First-principles data

The reaction SiH2(NEt2)2 → SiH(NEt2)2* + H* (SiH2(NEt2)2 = bis(diethylamino)silane) at a full inhibitor layer of (dimethylamino)trimethylsilane (bound by SiMe3(NMe2) → SiC5H14N* + ½ H2; 2.0 per nm²), less one molecule per cell, on clean W(110) surface (A = 1.48 nm² per cell) was studied in r2SCAN+rVV10, where its partial charge of the reacting W atom at the transition state from Bader analysis equals 0.15 e, its partial charge of the reacting Si atom at the transition state from Bader analysis equals 1.89 e and its partial charge of the reacting H atom at the transition state from Bader analysis equals -0.40 e.

Within r2SCAN+rVV10, the reaction HfCp(NMe2)3 → Hf(C5H5)(NMe2)2* + NMe2* (HfCp(NMe2)3 = (cyclopentadienyl)tris(dimethylamido)hafnium) on amorphous WO3 with 4.1 OH per nm² (a model of tungsten's native oxide) (1.46 nm² cell) (remark: one patch of a glass that a learned potential made) is found to have a partial charge of the reacting W atom at the transition state from Bader analysis of 3.03 e, a partial charge of the reacting O atom at the transition state from Bader analysis of -1.12 e, a partial charge of the reacting Hf atom at the transition state from Bader analysis of 2.40 e and a partial charge of the reacting N atom at the transition state from Bader analysis of -1.24 e.